Computed values

Ba3RhZn3 (C2/m)
functional: r2SCAN
bulk modulus B: 25 GPa

In₂HgSe₃ (R3m)
functional: r²SCAN+rVV10
bulk modulus B: 31 GPa

InCaI₃ (Cmcm)
functional: r²SCAN+rVV10
bulk modulus B: 20 GPa

Zn₃Tb₂Ca (P4/mmm)
functional: r²SCAN+rVV10
bulk modulus B: 55 GPa